Computed values

orthorhombic Ba₃AlO₃NHF (space group P2₁2₁2₁, #19) / G0W0 from r²SCAN / theoretical band gap by G0W0: 5.79 eV
rhombohedral Ta₂Mo₂O₁₁ (space group R3̄m, #166) / G0W0 from r²SCAN / theoretical band gap by G0W0: 4.56 eV
monoclinic Ca₃SiO₄(O₂) (space group C2/c, #15) / G0W0 from r²SCAN / theoretical band gap by G0W0: 6.93 eV
KBa2PCl2 (space group P63/mmc) / G0W0 from r²SCAN / theoretical band gap by G0W0: 2.63 eV